Calculated properties

With r2SCAN + spin-orbit coupling, we obtain for BaHI2 (C2/m) a spin-orbit-induced spin splitting in the valence band of 0.00 meV, a VB spin-splitting coefficient α of 0.00 eV Å, a conduction-band spin splitting Δc of 0.00 meV and a conduction band spin splitting parameter αc of 0.00 eV Å.
With HSE06, we obtain for NaMoSiO5 (C2/c) a calculated minimum direct band gap of 1.30 eV.
Calculations on ordered SnI0.5Cl1.5 (C2/m) with r2SCAN+rVV10 yield a cell volume per atom of 33.2 Å³/atom.
With r2SCAN+rVV10, we obtain for Rb2ZnSiTe4 (I-42m) a m*_DOS (electrons) of 0.37 m₀, a conduction band effective density of states Nc at room temperature of 5.6e+18 per cm³, an energy difference between the first and second conduction bands of 2.10 eV, an effective hole mass of 0.79 m₀, an effective hole mass for density of states calculations of 2.7 m₀ and a Nv at room temperature of 1.1e+20 per cm³.